Crystal, Case, Functional, Remark, Host-band free-carrier count per dopant
2H-phase WS₂ (P63/mmc) with 1% Te-for-S substitution (dopant concentration 3.7×10²⁰ cm⁻³), "bulk layered material, ordered neutral dopants, lattice constants fixed at pristine r2SCAN+rVV10 values, SOC neglected", r2SCAN on r2SCAN+rVV10 geometries, not checked against measurements, 0.00